According to r2SCAN meta-GGA, A15 Mo3Si [Pm-3n] (remark: not checked against measurements) has a total Fermi surface area, summed over both spins of 31.8 Å⁻², an average carrier speed at the Fermi level of 6.72 ×10⁵ m/s and an electronic density of states at the Fermi energy, N(EF) of 0.438 states/(eV atom).